Compound & Symmetry & Functional & Calculated energy band gap [eV] \\
\hline
orthorhombic YCuGeSe3 & Cmcm & r2SCAN & 0.51 \\
rhombohedral SrIrAl2 & R-3m & r2SCAN & 0.00 \\
triclinic C4H6N2O7SSr & P-1 & r²SCAN+rVV10 & 3.41 \\
rhombohedral RbLiTlBi & R3m & HSE06 & 0.46 \\